tetragonal GaMgNi [I4mm] by RPA@r2SCAN (remark: doubtful: it includes the strain energy of another functional's geometry) -> formation energy -0.26 eV/atom
orthorhombic CoFe$_{3}$Ni$_{2}$ [Pmmm] by AM05 (remark: doubtful: it includes the strain energy of another functional's geometry) -> formation energy -0.01 eV/atom